{"compound": "gaseous HfBr", "system": "name: hafnium monobromide", "method": "binary-encounter-Bethe (BEB) theory on Hartree-Fock orbitals with an ωB97M-V threshold", "remark": "not checked against measurements; its ionization threshold is unsure; Hartree-Fock's electronic state may differ from DFT's", "Maxwell-averaged electron ionisation rate coefficient ⟨σv⟩ at T_e = 2 eV [m³/s]": 1.4e-15, "Maxwell-averaged electron ionisation rate coefficient ⟨σv⟩ at T_e = 3 eV [m³/s]": 6.8e-15, "Maxwell-averaged electron ionisation rate coefficient ⟨σv⟩ at T_e = 5 eV [m³/s]": 2.9e-14, "Maxwell-averaged electron ionisation rate coefficient ⟨σv⟩ at T_e = 10 eV [m³/s]": 1e-13}
{"compound": "V_O at the 180° (110) DW in polar o-phase Hf₀.₅Zr₀.₅O₂ (Pca2_1)", "system": "with the tetragonal pattern reversed and the polar layers in register, cations ordered in planes that alternate along c, charge 0, defect at (0.25, 0.75, 0.25) of the non-polar parent's cell, 3-fold O site, one defect per 74 Å² of wall", "method": "HSE06 on r²SCAN+rVV10 geometries", "remark": "not checked against measurements", "defect–domain-wall binding energy (positive = attractive) [eV]": 0.316, "abs(ΔE) between the two domains [eV]": 0.003}
{"compound": "the reaction SiH2I2* → SiH2I* + I* on Si-terminated CoSi2(111)", "method": "harmonic transition-state theory on RPBE//rev-vdW-DF2", "remark": "the reactant is unbound in this method, so this means little", "log10 of the forward rate constant in s⁻¹ at 200 °C": 6.6, "log10 of the forward rate constant in s⁻¹ at 300 °C": 7.7, "log10 of the forward rate constant in s⁻¹ at 400 °C": 8.4}
{"compound": "B20 CoSi", "system": "Be_Co", "method": "r2SCAN", "remark": "not checked against measurements", "relaxation volume [Å^3]": 0.9, "dE_f/dε for biaxial strain in the (001) plane, tension positive [meV/%]": -16, "dE_f/dε (uniaxial stress ∥ [100], tensile ε > 0) [meV/%]": -6}
{"compound": "hydroxylated HfO₂ (monoclinic) (1̄11), 2.3 terminal + 2.3 bridging OH/nm^2", "system": "reaction O-H* + SiH3(NSi2H6) → O-SiH3* + disilazane (first ligand exchange), 1.31 nm² simulation cell", "method": "transition-state theory on r²SCAN+rVV10", "remark": "this method missed its lab check on barriers; other bonds change too; the products lie above the transition state", "common logarithm of the barrier-crossing frequency per free site, in s⁻¹, from the gas at 1 Torr and 400 °C": 4.1}
{"compound": "c-In₂O₃", "system": "Nᵢ, charge +1, spin 1, about C1 symmetry, nucleus: In with 6 O at 2.07 to 2.25 Å, 2.94 Å from the atom with the most spin", "method": "HSE06", "remark": "the isotropic part lacks core polarization", "smallest-magnitude principal component of the indium-115 hyperfine interaction [MHz]": 18.5, "indium-115 hyperfine tensor eigenvalue with the second-largest absolute value [MHz]": 19.1, "A(¹¹⁵In) principal value (largest in magnitude) [MHz]": 35.7}
{"compound": "the reaction AlH2Cl* → AlH2* + Cl* on Al/Ir-terminated IrAl(110)", "method": "optB88-vdW//rev-vdW-DF2", "remark": "the same calculation in rev-vdW-DF2 missed its lab check; a bond is so stretched that an adsorbate may be little more than its pieces; the top lies below the separated reactants or products", "transition-state energy relative to the adsorbed reactant [eV]": 0.78}
{"compound": "a single W adatom on W(110) with Cu in a quarter of its top layer", "method": "PBEsol", "remark": "not checked against measurements; the added element's arrangement is assumed", "ΔE_hop, easy direction [eV]": 1.237, "surface exchange barrier [eV]": 1.044}
{"compound": "two-atom system of uncharged Kr and Xe in free space", "system": "vs. E_cm, classical scattering on the repulsive part of V(r), lowest state found", "method": "scalar-relativistic r²SCAN", "remark": "this method missed its lab check on noble gases' repulsion below 80 eV", "cross section for momentum transfer at an energy of 100 eV [Å²]": 6.04, "cross section for momentum transfer at an energy of 300 eV [Å²]": 3.53, "cross section for momentum transfer at an energy of 1000 eV [Å²]": 1.87, "cross section for momentum transfer at an energy of 3000 eV [Å²]": 0.973}
{"compound": "gaseous Ir(NMe2)2⁺", "system": "cation of: bis(dimethylamido)iridium", "method": "ωB97M-V//ωB97X-D3(BJ)", "remark": "a ground state's spin is unsure", "ground-state spin multiplicity (2S + 1)": 3}
{"compound": "otherwise H-passivated Si(001)-2×1 surface", "system": "reaction Cl* + H* → HCl(g) (recombinative desorption; both atoms leave one Si atom) with both atoms from the first of two neighbouring top atoms that aren't dimerised (SiH-Cl and GeH-H), 2.36 nm² simulation cell", "method": "transition-state theory on r²SCAN+rVV10", "remark": "this method missed its lab check on barriers", "log10 of k in 1/s for the activated step at a temperature of 400 °C": -5.7, "log10 of k in 1/s for the activated step at a temperature of 600 °C": -1.2, "log10 of k in 1/s for the activated step at a temperature of 800 °C": 1.7, "log10 of k in 1/s for the activated step at a temperature of 1000 °C": 3.6}
{"compound": "amorphous InGaZnO₄ cooled from the melt at 270 K/ps", "system": "O atom (of a hydroxyl; neighbours Zn at 1.96 Å (which has 4 O), Zn at 1.99 Å (4 O), Zn at 2.16 Å (5 O); H at 0.990 Å; 0.99 Å from the defect) at an O vacancy holding two H (charge +2; as one H on metal and a hydroxyl; the missing O was bonded to 2 Ga and 1 Zn; nearest metals Ga at 1.8 Å, Zn at 1.9 Å, Ga at 2.4 Å, In at 2.8 Å and Zn at 3.6 Å)", "method": "LAK on r²SCAN geometries", "remark": "such values missed their lab check; a learned potential made the glass; includes a lasting rearrangement of the glass", "C_Q (e²qQ/h) of ¹⁷O [MHz]": -4.79, "quadrupolar asymmetry": 0.34}
{"compound": "CHCHCCH₂O_ads on ruthenium (101̄1)", "method": "rev-vdW-DF2", "remark": "this method missed its lab check", "reaction energy to form it from the gases CH₄, H₂O and H₂ [eV]": 2.75}
{"compound": "the gas-phase oxidative addition Co(CO)2(NO) + CH3OH → CoH(CH3O)(CO)2(NO)", "method": "ωB97X-D3(BJ)", "length of the reacting O–H bond in the second reactant [angstrom]": 0.96, "Mayer bond order (MBO) of the reactive O–H bond in the second reactant": 0.98, "net atomic charge of O in the second reactant from Hirshfeld analysis [e]": -0.26}
{"compound": "I⁻ formation from gaseous C₂F₅I by electron-induced ion-pair dissociation, leaving C₂F₅⁺", "system": "parent molecule: pentafluoroiodoethane", "method": "r²SCAN-D4//ωB97X-D3(BJ)", "remark": "not checked against measurements", "minimum energy thermochemically required for the reaction at 0 K [eV]": 8.41}
{"compound": "Zr-doped o-HfO₂ (Pca2₁) at 50% of the cation sites, with the dopants layered in successive adjacent cation planes perpendicular to a", "system": "σ = 0, Hf₁₆Zr₁₆O₆₄ cell, uniform +P → tetragonal → −P switching", "method": "r2SCAN", "remark": "not checked against measurements", "polarisation switching barrier [meV per formula unit]": 60.4, "energy difference between the reversed and initial states at fixed dopant positions [meV per formula unit]": 0.0, "spontaneous polarisation along c, taken as half the switched charge [μC cm⁻²]": 52.1}
{"compound": "rutile-phase TiO₂", "system": "(001)-oriented film at 25% of the full misfit strain on WO₂, I4̄ symmetry, axes of the ideal rutile cell, a ≤ b", "method": "PBEsol on r²SCAN+rVV10 geometries", "remark": "not checked against measurements; its symmetry isn't settled", "a-axis Born effective charge averaged over the Ti atoms [e]": 5.89, "⟨Z*_bb⟩ of Ti [e]": 5.89, "Born effective charge along c averaged over all Ti ions [e]": 7.60, "a-axis Born effective charge averaged over the O atoms [e]": -2.95, "⟨Z*_bb⟩ of O [e]": -2.95, "Born effective charge along c averaged over all O ions [e]": -3.80}
{"compound": "dissociation of adsorbed H₂ into 2 H adatoms on Mo(110) with CH₂CHCH₂ preadsorbed at 2.7 nm⁻²", "system": "periodic surface cell of 1.12 square nanometres", "method": "rev-vdW-DF2", "remark": "not checked against measurements", "reaction energy for separately adsorbed reactants and products [eV]": -1.01}
{"compound": "densified non-crystalline SiO₂", "system": "one CH4 molecule, site of lowest insertion energy in one supercell, nearest atom of the unperturbed glass 2.84 Å from its center, tightest contact H–O 2.25 Å, thermal motion neglected", "method": "r²SCAN+rVV10", "remark": "the glass is a bond-switching model", "rigid-host harmonic frequency ω of guest mode 7 (in descending order of frequency) [cm⁻¹]": 1330, "rigid-host harmonic frequency ω of guest mode 8 (in descending order of frequency) [cm⁻¹]": 1330, "rigid-host harmonic frequency ω of guest mode 9 (in descending order of frequency) [cm⁻¹]": 1320, "rigid-host harmonic frequency ω of guest mode 10 (in descending order of frequency) [cm⁻¹]": 370, "rigid-host harmonic frequency ω of guest mode 11 (in descending order of frequency) [cm⁻¹]": 350, "rigid-host harmonic frequency ω of guest mode 12 (in descending order of frequency) [cm⁻¹]": 280}
{"compound": "gas-phase dissociative electron attachment e⁻ + MoO(Me-amd)2 → Mo(Me-amd)2⁻ (rearranged) + O", "system": "Me-amd: N,N'-dimethylacetamidinato", "method": "r²SCAN-D4//ωB97X-D3(BJ)", "remark": "not checked against measurements", "minimum energy thermochemically required for the reaction at 0 K [eV]": 7.49}
{"compound": "zinc blende Al0.75Sc0.25N with Zr on 18.8% of the cation sites and compensating vacancies on 6.25% of the cation sites", "system": "stress-free, one quasi-random Al24Sc12Zr9N48 cell", "method": "HSE06 on r²SCAN+rVV10 geometries", "remark": "not checked against measurements", "valence band offset relative to the wurtzite phase (anion-aligned) [eV]": 0.12, "E_CBM − E_CBM(wurtzite), aligned at the anions [eV]": -0.30}
{"compound": "Ru4Al13", "space_group": "C2/m", "method": "optB88-vdW//rev-vdW-DF2", "ΔE_f [eV/atom]": -0.5}
{"compound": "Nb₂CP MAX phase", "system": "r2SCAN lattice parameters and atomic positions", "method": "HSE06 + Boltzmann transport with a constant relaxation time", "remark": "the same calculation in r2SCAN missed its lab check on Hall coefficients for a constant mean free path", "ordinary Hall coefficient for B ∥ a and ω_cτ ≪ 1 at 295 K (R_H < 0 for electrons) [×10⁻¹⁰ m³/C]": -2.58, "ordinary Hall coefficient R_0 in the low-field limit (T = 295 K, H ∥ c, negative for electrons) [×10⁻¹⁰ m³/C]": -1.42, "ordinary Hall coefficient R_0 in the weak-field limit at 295 K, averaged over directions (negative for electron-like carriers) [×10⁻¹⁰ m³/C]": -2.19}
{"compound": "clean (100) surface of TiN", "system": "MoCl5 adsorbed on a full inhibitor layer of pyrrole (bound by pyrrole → C4H4N* + ½ H2; 3.9 per nm²), less one molecule per cell,, 1.78 nm² periodic slab model", "method": "r²SCAN+rVV10", "remark": "not checked against measurements", "energy change on adsorption of the intact molecule (negative if bound) [eV]": -2.96}